Ti<sub>3</sub>SiN<sub>4</sub> (space group Pm-3m)
functional: DFT-r2SCAN
average partial charge on titanium by Bader partitioning: 1.84 e
average partial charge on silicon by Bader partitioning: 2.12 e
average partial charge on nitrogen by Bader partitioning: -1.91 e

TaCrP<sub>4</sub> (space group Cm)
functional: DFT-r2SCAN
average partial charge on tantalum by Bader partitioning: 1.54 e
average partial charge on chromium by Bader partitioning: 0.98 e
average partial charge on phosphorus by Bader partitioning: -0.63 e